[optB88-vdW] Li3Zr3PdPt2Ga3 [Imm2] (remark: doubtful: it includes the strain energy of another functional's geometry): ΔH_mix relative to LiZrPtGa (F-43m) and LiZrPdGa (F-43m) = 0.182 meV per atom